Simulation summary

Formula & Symmetry & System & measured & Functional & Remark & Result \\
\hline
PbF2 & Fm-3m & +2.4% biaxial strain in the (001) plane, other dimensions held & unstrained PbF2 (CaF2 type, Fm-3m): band gap = 5.0 eV (approximate) & GW (G0W0@PBE) & - & calculated smallest valence-to-conduction band gap at the same k-point 6.440 eV \\
bismuth monotelluride (BiTe) & Fm$\bar{3}$m & under biaxial strain of +1.5% in the (110) plane & - & PET-OMAD-S (machine-learned potential) & - & lowest ω$_{opt}$(Γ) (< 0 if imaginary) 97.24 1/cm \\
Pb$_3$GeSSe$_2$Te & - & freestanding sheet, uniaxial strain ε$_{xx}$ = +0.75%, x ∥ shortest lattice vector & - & DFT-PBE & doubtful & ionisation energy 4.58 eV \\
ordered Hg$_{0.5}$Zn$_{0.5}$Te & P3m1 & - & - & Stillinger-Weber (force field) & - & volume 30.9 Å³/atom \\